First-principles data

Compound & Space group & Method & Result \\
\hline
orthorhombic Au1 Ba1 Ce1 S1 Se2 & Cmcm & r2SCAN+rVV10 shifted to the HSE06 gap & na(589 nm) 2.63; refractive index at 589 nm for light polarized along b 2.56; nc(589 nm) 2.61 \\
tetragonal O5 Sc2 Sr3 Te1 & P4/mmm & r2SCAN shifted to the HSE06 gap & RI at 589 nm (polarization ⊥ c) 2.22; nc(589 nm) 2.24 \\
hexagonal Te2 W1 & P-6m2 & r2SCAN shifted to the HSE06 gap + SOC & RI at 589 nm (polarization ⊥ c) 4.40; nc(589 nm) 3.63 \\
triclinic C1 Ca10 O27 P6 & P1 & r2SCAN shifted to the HSE06 gap & RI at 589 nm (vibration direction 20° from b) 1.66; refractive index at 589 nm in a direction 32° from the a axis 1.68; principal index of refraction at λ = 589 nm with vibration direction 56° from c 1.68 \\
hexagonal La3 Li1 S7 Sn1 & P63 & r2SCAN shifted to the HSE06 gap & RI at 589 nm (polarization ⊥ c) 2.63; nc(589 nm) 2.64 \\
monoclinic Cl5 K1 N1 O1 Os1 & P21/m & r2SCAN+rVV10 shifted to the HSE06 gap & refractive index at 589 nm for light polarized along b 3.04; RI (λ = 589 nm, ⊥ ab plane) 2.24; na(589 nm) 2.40 \\
triclinic C11H17Br2InN4OS & P-1 & r2SCAN+rVV10 shifted to the HSE06 gap & refractive index at 589 nm in a direction 27° from the a axis 1.67; RI at 589 nm (vibration direction 14° from b) 1.93; principal index of refraction at λ = 589 nm with vibration direction 32° from c 2.53 \\
orthorhombic B1 N1 O10 Pb6 & Pmmn & r2SCAN+rVV10 shifted to the HSE06 gap & na(589 nm) 2.11; refractive index at 589 nm for light polarized along b 2.27; nc(589 nm) 2.23 \\